TASK on r2SCAN geometries gives S-substituted BAs (F-43m, 1.56% S occupancy on the As site, 5.7×10²⁰ cm⁻³) (periodic array of neutral dopants, at the undoped r2SCAN lattice, no spin-orbit coupling) (remark: the same calculation in HSE06 missed its lab check) a calculated shift in band-gap energy when the undoped host is given as many electrons, balanced by a uniform positive background charge of -0.010 eV, a conductivity effective mass of the undoped host with an equal electron concentration in jellium of 0.312 m₀ and a bare plasma energy of the jellium-doped host at the same electron density of 1.59 eV. LAK on r2SCAN geometries predicts that heavily tellurium-doped AlAs (F-43m, 1.4×10²¹ dopant atoms/cm³ on 6.25% of the arsenic sites) (periodic array of neutral dopants, at the undoped r2SCAN lattice, no spin-orbit coupling) (remark: the same calculation in HSE06 missed its lab check) has a calculated shift in band-gap energy when the undoped host is given as many electrons, balanced by a uniform positive background charge of -0.010 eV, a conductivity effective mass of the undoped host with an equal electron concentration in jellium of 0.461 m₀ and a bare plasma energy of the jellium-doped host at the same electron density of 2.02 eV.